Computed values

When the NH⁻ + CO fragmentation channel in DEA to gaseous HNCO (parent molecule: isocyanic acid) is calculated with r2SCAN-D4//ωB97X-D3(BJ) (remark: not checked against measurements), the minimum energy thermochemically required for the reaction at 0 K is 3.76 eV.
We ran optB88-vdW on rev-vdW-DF2 geometries on an ordered monolayer of the thiol C2H6S (R-SH → RS* + ½ H2, R = ethyl) on unmodified copper (100) (surface density 4.51 molecules per nm², 2 in each cell) (remark: not checked against measurements; noisy by about 0.05 eV) and found that its φ (uncoated substrate) is 4.83 eV.
When Ru2Al3 (I4/mmm, no. 139) is calculated with DFT-PBEsol (remark: not checked against measurements), the (ħω_p,a)² is 23.4 eV² and the c-axis Drude plasma energy squared is 8.98 eV².
When phosphorus at the Σ5 (210)[001] symmetric tilt grain boundary in fcc iridium (most compressed Ir substitutional site, solute coverage 1/0.83 nm⁻²) is calculated with DFT-r2SCAN (remark: this method missed its lab check), the segregation energy from substitutional solution in bulk iridium (negative when the solute is bound) is -0.31 eV.
When interfacial Co in the Rh(111)/Ta-TaN(0001) coincidence interface (Ta-terminated TaN, WC structure type) (one impurity atom per 1.00 nm², near-coincidence match of 16:13 surface cells, in-plane rotation 13.9°, misfit accommodated by straining TaN 1.5% and 1.5%) is calculated with DFT-r2SCAN (remark: not checked against measurements; an idealized interface, with no sites tried inside the TaN; the host has moments that may be an artifact; the conductor would break within itself first), the ΔE_seg (free surface) for a solute moving from a bulk Rh substitutional site onto the Rh fracture surface, negative if bound is -0.24 eV.
When the vapor-phase elimination of atomic Cl from BCl2(NH3) to give BCl(NH3) is calculated with ωB97M-V//ωB97X-D3(BJ) (remark: not checked against measurements), the bond dissociation energy D_0 is 4.24 eV.
When the reaction [C4H9S]* + MoO2Cl2 → Cl* + [C4H9S]MoO2Cl at a full inhibitor layer of butanethiol (bound by BuSH → C4H9S* + H*; 5.1 per nm²) on clean C54-TiSi2(001) (1.57 nm² surface unit cell) is calculated with optB88-vdW//r2SCAN+rVV10 (remark: not checked against measurements; the slab has a lower form), the reaction energy between isolated reactants and isolated products is 0.33 eV.
We ran DFT-PBEsol on the band of the Si-Cl stretch of Cl bonded to Si (mixed with the motion of the slab's own bonds; one mode per cell) at the reacting site after the step O-H* + SiH2Cl2 → O-SiH2Cl* + HCl on (0001)-oriented α-Al2O3 with a hydroxylated surface (15.3 bridging OH sites/nm²) (1.4 nm² supercell) (remark: not checked against measurements; the product may have lower forms; less sure, as it couples to atoms that were held) and found that its infrared intensity per cell for polarization perpendicular to the surface is 15 km/mol.
We ran transition-state theory on HSE06-D3(BJ)//r2SCAN+rVV10 on the reaction O-H* + Mo(NtBu)2(NMe2)2 → O-Mo(NtBu)2(NMe2)* + HNMe2 (Mo(NtBu)2(NMe2)2 = bis(tert-butylimido)bis(dimethylamido)molybdenum) at a full inhibitor layer of trimethoxy(propyl)silane (bound by Si(nPr)(OMe)3 + H* → SiC5H13O2* + CH4O; 2.8 per nm²), less one molecule per cell, on amorphous SiO2 with 4.1 OH per nm² (1.45 nm² cell, gas at 10 Pa) (remark: not checked against measurements; one patch of a glass that a learned potential made; the slab has a lower form; with estimated vibrations) and found that its Arrhenius activation energy of the reaction from the adsorbed state at 250 °C is 0.90 eV, its log10[k(250 °C)/s⁻¹] for the adsorbed precursor state reacting is 1.3, its log10 k_r (reverse reaction, k_r in s⁻¹) at 250 °C is 7.7, its −k_B d ln k_des/d(1/T) of the gaseous product at 250 °C is 0.84 eV, its decadic logarithm of the rate constant for release of the gaseous product from the surface in s⁻¹ at 250 °C is 11.5 and its log10 of the reaction probability per surface collision at 250 °C is -9.9.
We ran harmonic transition-state theory on RPBE//rev-vdW-DF2 on the formation of Al(N(CH3)2)Br* and Br* from Al(N(CH3)2)Br2* on the Al-terminated (110) facet of γ-phase TiAl and found that its log10 k_f(200 °C) in s⁻¹ is 11.1, its log10 k_f(300 °C) in s⁻¹ is 11.4, its log10 k_f(400 °C) in s⁻¹ is 11.6, its log10 of the reverse rate constant in s⁻¹ at 300 °C, per site at unit coverages is 10.9 and its log10 of the reaction probability per incident gas molecule at 300 °C is 0.0.
When a free-standing (-111) film of 5 cation layers cut from monoclinic (P21/c) ZrO2 (with 4 HF taken up on each face per 44 Å² cell) is calculated with r2SCAN+rVV10 (remark: not checked against measurements), the average cation Bader charge in cation layer 1 from the surface (averaged over both surfaces) is 2.72 e, the average cation Bader charge in cation layer 2 from the surface (averaged over both surfaces) is 2.67 e and the average cation Bader charge in cation layer 3 from the surface (averaged over both surfaces) is 2.67 e.
We ran optB88-vdW//rev-vdW-DF2 on MoO2Cl_ads → MoO2_ads + Cl_ads on silicon-terminated Mo5Si3(110) (remark: this method puts whole depositions too far uphill) and found that its reaction energy E_rxn, non-interacting separate adsorbates is -0.04 eV.
When a single S interstitial in the interior of a freestanding, 2% biaxially compressed 2H-WS2 monolayer is calculated with rev-vdW-DF2 (remark: the same atoms are lower as another defect; not checked against measurements), the E_form of the neutral defect relative to bulk α-S is 7.61 eV, the formation energy of the neutral defect under W-rich conditions is 8.84 eV and the formation energy of the neutral defect under S-rich conditions is 7.61 eV.
When an In atom (bonded to 5 O; 2.46 Å from the defect) at interstitial H (charge -1; as H on metal; nearest metals In at 1.8 Å, In at 2.2 Å, Zn at 2.4 Å, In at 2.5 Å and In at 3.1 Å) in amorphous In-Ga-Zn oxide (In:Ga:Zn = 4:2:3) is calculated with DFT-r2SCAN (remark: such values missed their lab check, which had only other elements; a learned potential made the glass; usually not the lowest form at this charge), the QCC C_Q for In-115 is 251 MHz and the electric-field-gradient (EFG) asymmetry η is 0.51.
When the abstraction Ga(CH3)3(g) + H(g) → Ga(CH2)(CH3)2(g) + H2(g) is calculated with transition-state theory with Eckart tunneling on CCSD(T)//ωB97X-D3(BJ) (remark: this method's rates of abstraction were about tenfold off measurements; its basis overbinds saddles with such heavy atoms, so the barrier is probably too low), the log10 of the high-pressure-limit rate constant (cm³ molecule⁻¹ s⁻¹) at 100 °C is -14.6, the log10 of the high-pressure-limit rate constant (cm³ molecule⁻¹ s⁻¹) at 200 °C is -13.7, the log10 of the high-pressure-limit rate constant (cm³ molecule⁻¹ s⁻¹) at 300 °C is -13.1 and the log10 of the high-pressure-limit rate constant (cm³ molecule⁻¹ s⁻¹) at 400 °C is -12.6.
When Ca and Si co-doped wurtzite GaN (16.7% and 16.7% of cation sites, respectively) ((0001) film, -2% biaxial strain, one Ga32Ca8Si8N48 SQS, single-domain) is calculated with DFT-PBEsol (remark: the same calculation in r2SCAN+rVV10 missed its lab check; functionals disagree widely), the effective d33 of a film clamped by its substrate, along the film normal is 1.30 pm/V.
When the Cu adatom on Al-terminated θ-CuAl2(001) (most stable bulk-truncated termination) is calculated with DFT-PBEsol (remark: not checked against measurements), the effective formation energy with chemical potentials set by the stoichiometric bulk crystal at 300 °C is 0.74 eV.
We ran HSE06 on r2SCAN geometries (VASP) on substitutional Tl on the Si site at the (6,2) double Shockley stacking fault on the (0001) plane in SiC (P6_3mc, no. 186) (4H polytype, Zhdanov notation read towards the Si face, charge state -1) (remark: not checked against measurements; uncertain by about 0.01 eV from the potential step across the fault) and found that its segregation energy (on the site nearest the fault plane, negative if bound, from the bulk's hexagonal site, from the side of the polar fault on which the guest's energy is lower) is 0.208 eV and its segregation energy (on the lowest site near the fault, negative if bound, from the bulk's hexagonal site, from the side of the polar fault on which the guest's energy is lower) is 0.069 eV.
When the reaction Hf(NMe2)4 → Hf(NMe2)3* + NMe2* (Hf(NMe2)4 = tetrakis(dimethylamido)hafnium) on amorphous InGaZnO4 surface bearing 6.9 OH groups per nm² (1.16 nm² periodic slab, gas held at 10 Pa) is calculated with transition-state theory on HSE06-D3(BJ)//r2SCAN+rVV10 (remark: r2SCAN+rVV10 missed its lab check on sticking probabilities; a lower, reacted state exists; crowded by its periodic images; one patch of a glass that a learned potential made; the saddle may be that of another motion; the slab has a lower form; with estimated vibrations), the log10[k(250 °C)/s⁻¹] for the adsorbed precursor state reacting is 3.2.
We ran HSE06 on r2SCAN geometries on an O atom (bonded to 3 Ga; 2.76 Å from the defect) at interstitial H (charge -1; as H on metal; nearest metals Ga at 1.6 Å, Ga at 2.5 Å, Ga at 2.8 Å, Ga at 3.0 Å and Ga at 3.3 Å) in amorphous GaZnO_x (Ga/Zn = 5/1) (remark: such values missed their lab check; a learned potential made the glass; usually not the lowest form at this charge) and found that its C_Q(¹⁷O) is 5.56 MHz.
When the reaction Si-O + H2 → Si-H + H-O of one molecule with one Si-O bond in amorphous SiOCN with 11 at.% H (Si40O40N18C10H14 model) (at a single typical bond 1.63 Å long, where the attacked Si has 2 Si–O, 1 Si–N and 1 Si–C bonds and the leaving O has 2 O–Si bonds 126° apart) is calculated with transition-state theory on r2SCAN+rVV10 (remark: not checked against measurements; the glass is a bond-switching model; may be several orders of magnitude too high; the attacked bond doesn't fully break; no tunnelling or back reaction), the lg k at 25 °C (rate constant k in s⁻¹, reactant molecule already beside the bond) is -38.0 and the log10 per-bond rate (s⁻¹, equilibrated with 1 bar of gas, 25 °C) is -41.4.
When the reaction 5 RhF6(g) + 13 SiH3CH3(g) → Rh5Si3(s) + 10 SiF3CH3(g) + 39/2 H2(g) + 3 CH3(g) is calculated with ωB97M(2) with measured sublimation enthalpies and rev-vdW-DF2's formation energy of the solid (remark: the same calculation in ωB97M-V missed its lab check), the Δ_rH(298 K) is -91.14 eV.
We ran DFT-HSE06 on MgNi2-type NbZn2 (cell and coordinates from the r²SCAN meta-GGA) and found that its average Fermi velocity is 4.75 ×10⁵ m/s.
When an O atom (bonded to 1 In, 1 Ga and 2 Zn; 3.04 Å from the defect) at an O vacancy (charge +2; the missing O was bonded to 2 In and 1 Ga; nearest metals In at 2.3 Å, In at 2.4 Å, Ga at 2.6 Å, Zn at 3.4 Å and Ga at 3.5 Å) in amorphous In-Ga-Zn-O (In:Ga:Zn = 3:1:2) is calculated with HSE06 on r2SCAN geometries (remark: such values missed their lab check; a learned potential made the glass), the C_Q(¹⁷O) is -3.32 MHz.